Calculated properties

| crystal | symmetry | case | theory | remark | result |
|---|---|---|---|---|---|
| α-quartz SiO2 | P3221 | P on Si's site next to a vacancy of Si, net spin 1 μB at charge -2 and 0 μB at charge -3, in a metastable form at charge -2 | HISS | one charge is never the lowest (negative U); an unsure charge correction; this method missed its lab check | transition level above valence band (-2/-3) 5.59 eV; transition level below conduction band (-2/-3) 3.39 eV |
| Ti diffusion along the Σ7 (321)[-111] symmetric tilt grain boundary in fcc Rh | - | - | RPBE | the same calculation in r2SCAN missed its lab check | energy of the substitutional Ti above the most stable state of Ti there 0.00 eV; energy of the pair of substitutional Ti and a vacancy on Rh sites above the most stable state of Ti there 0.87 eV; energy of the Ti interstitial or interstitialcy above the most stable state of Ti there 1.40 eV |
| O adsorbed at 0.7 per nm² on H-terminated Ge(110) (one H on each top Ge) | - | reaction H2O(g) → O(surface) + H2(g), cell area 1.36 nm² | HSE06//r2SCAN+rVV10 | r2SCAN+rVV10 missed its lab check on metals | mean reaction energy (from zero up to this coverage) 0.16 eV |
| non-crystalline CaMgSi2O6 | - | reaction Si-O + NH3 → Si-NH2 + H-O of one molecule with one Si-O bond, for cleavage of one 1.7 Å bond selected for a low transition-state energy, where the attacked Si has 5 O neighbors and the departing O has 2 Si neighbors, with an Si–O–Si angle of 126° | r2SCAN on r2SCAN+rVV10 geometries | the same calculation in r2SCAN+rVV10 missed its lab check on reaction energies; a learned potential made the glass; other bonds change too; the search is unsure in glasses with a metal | reaction energy (from the free gas and the empty glass, negative if favourable) 0.18 eV |
| polar orthorhombic Pca21 phase of HfO2 codoped with nitrogen on 1.56% and hydrogen on 1.56% of the anion sites | - | stress-free Hf32O62NH supercell, uniform polarization switching through the Pbcm phase, oxygen passing through the cation planes | r2SCAN+rVV10 | - | mean travel of the anions relative to the cations 0.694 Å; effective charge of an anion over its travel -2.01 e |
| hydroxylated (0001) slab of wurtzite ZnO (bridging OH: 5.6 nm⁻²) | - | Cl atom (bonded to 2 Zn of the surface) of reacted TaCl5 (split into Cl4Ta (on O and Zn) and Cl (on Zn)), coverage 0.92 × 10¹⁴ cm⁻² | r2SCAN+rVV10 | the slab has an unscreened polarization field; other products may be lower | shortest bond length Cl-Zn (to the surface) 2.39 Å; longest bond length Cl-Zn (to the surface) 2.61 Å; height above the adsorbate-free surface's top heavy atom 0.6 Å |
| elementary step CH3OH* → CH3O* + H* on EtCp-covered Ir(111) (1.9 EtCp nm⁻²) | - | A = 1.61 nm² | optB88-vdW//rev-vdW-DF2 | the same calculation in rev-vdW-DF2 missed its lab check on clean surfaces' barriers | activation barrier from the adsorbed reactant 0.68 eV; reverse activation barrier from the separately adsorbed products 0.49 eV |
| diamond cubic Si | Fd-3m | B on Si's site next to Se on Si's site, charge 0, spin 1/2, about Cs symmetry, nucleus: Si with 3 Si at 2.34 to 2.35 Å and 1 Se at 2.51 Å, 4.02 Å from the atom with the most spin | r2SCAN on HSE06 geometries | probably depends on the cell's size | net spin on the atom (in its Voronoi cell) 0.098 electrons |